{"formula": "SrCaCdTeO6", "sg": "Cm", "xc": "MACE-MPA-0+D3(BJ) (machine-learned potential)", "volume [Å³/atom]": 13.6}
{"formula": "Ag2CdSnS2Se2", "sg": "Fmm2", "xc": "BEEF-vdW", "volume [Å³/atom]": 27.8}
{"formula": "CsZnInBr6", "sg": "P312", "xc": "r2SCAN", "volume [Å³/atom]": 37.5}
{"formula": "La3FeIn", "sg": "P4mm", "xc": "PET-OMat-S (machine-learned potential)", "volume [Å³/atom]": 29.9}